crystal & system & theory & remark & result \\
\hline
a-HfO$_{2}$ (F coverage: 6.7 nm⁻²) & reaction [C4H9S]* + MoCl5 → Cl* + [C4H9S]MoCl4 at a full inhibitor layer of butanethiol (bound by BuSH + F* → C4H9S* + HF; 4.2 per nm²), less one molecule per cell,, 1.19 nm² cell & optB88-vdW//r2SCAN+rVV10 & not checked against measurements; one patch of a glass that a learned potential made; the slab has a lower form & reaction energy to the adsorbed products, relative to the separated reactants -1.34 eV; reaction energy to the fully separated products, referenced to the separated reactants 0.02 eV \\
pristine TiN(100) & reaction [C2H3O2]* + Ru(cymene)(chd) → [C2H3O2]Ru(cymene)* + chd (Ru(cymene)(chd) = (1,3-cyclohexadiene)(p-cymene)ruthenium) at a full inhibitor layer of acetic acid (bound by AcOH → C2H3O2* + ½ H2; 5.6 per nm²), less one molecule per cell,, 1.78 nm² cell & r2SCAN+rVV10 & not checked against measurements; a higher saddle may lie on the way; from a constrained structure, not a true saddle & E$_{TS}$ − E(separated reactants) 2.75 eV; activation barrier from the adsorbed state 3.85 eV \\
clean W(110) & reaction W(CO)6 → W(CO)5* + CO* at a full inhibitor layer of butanethiol (bound by BuSH → C4H9S* + ½ H2; 6.1 per nm²), less one molecule per cell,, 1.48 nm² cell, gas at 10 Pa & transition-state theory on optB88-vdW//r2SCAN+rVV10 & not checked against measurements; a structure isn't fully relaxed; an upper limit; from a constrained structure, not a true saddle; the reference layer relaxed to a lower form; the top may be a constrained point on the way into the layer; the true top may be higher; with estimated vibrations & log10(k/s⁻¹) from the adsorbed state at 250 °C -16.5 \\
methylated amorphous SiO2 (a model of SiOCH), with 2.8 Si-CH3 and 1.4 OH per nm², carrying the product of O-H* + Ru(dmpd)2 → O-Ru(dmpd)* + Hdmpd & reaction Ru(dmpd)* + H2 → RuH(dmpd)* + H* (with that H on an atom that held the fragment), 1.45 nm² cell, gas at 10 Pa & transition-state theory on rev-vdW-DF2//r2SCAN+rVV10 & not checked against measurements; one patch of a glass that a learned potential made; the precursor's own reaction is doubtful; the slab may have a lower form & log10(k/s⁻¹) from the adsorbed state at 250 °C 3.8 \\